DFT results

| crystal | symmetry | system | theory | remark | result |
|---|---|---|---|---|---|
| BaC2 | C2/c | holes | r²SCAN + spin-orbit coupling | - | S at carrier concentration 1e+18 cm⁻³ and T = 900 K 859 uV/K; S at carrier concentration 1e+19 cm⁻³ and T = 900 K 660 uV/K; S at carrier concentration 1e+20 cm⁻³ and T = 900 K 462 uV/K; S at carrier concentration 1e+21 cm⁻³ and T = 900 K 265 uV/K |
| AgInGeTe4 | I-4 | - | r²SCAN+rVV10 | without LO-TO splitting | highest-frequency Γ mode without LO–TO splitting 229 cm⁻¹ |
| CuAl2AsSe2 | I-4m2 | - | HSE06 + spin-orbit coupling | - | S (undoped, τ ∝ 1/DOS, 900 K) -959 uV/K |
| Li2BaBe4O6 | P4/ncc | - | r2SCAN | - | square root of the per-axis mean-square displacement (MSD) of Li at 0 K 0.081 Å; square root of the per-axis mean-square displacement (MSD) of Ba at 0 K 0.036 Å; square root of the per-axis mean-square displacement (MSD) of Be at 0 K 0.058 Å; square root of the per-axis mean-square displacement (MSD) of O at 0 K 0.054 Å |
| Li2VF6 | P42/mnm | - | r²SCAN+U | - | average self-force constant of Li 49 N/m; average self-force constant of V 561 N/m; average self-force constant of F 138 N/m |
| NiV2Te2O10 | P-1 | at 300 K | r²SCAN+U | - | median mean free path of heat-carrying phonons 22 nm; median v_g (heat carriers) 2.8 km/s; median τ of heat-carrying phonons 8.0 ps |
| CsMn4Cl9 | I41/a | at 300 K | r²SCAN+U+rVV10 | - | phonon frequency at 50% of cumulative κ_lat (grain size 100 nm) 29 cm⁻¹; phonon frequency at 90% of cumulative κ_lat (grain size 100 nm) 95 cm⁻¹ |
| Al5As3Se3 | Pmm2 | - | r2SCAN | - | vibrational free energy F_vib at T = 50 K 42 meV per atom; vibrational free energy F_vib at T = 100 K 38 meV per atom; vibrational free energy F_vib at T = 200 K 23 meV per atom; vibrational free energy F_vib at T = 298 K -3 meV per atom; vibrational free energy F_vib at T = 600 K -122 meV per atom; vibrational free energy F_vib at T = 1000 K -337 meV per atom |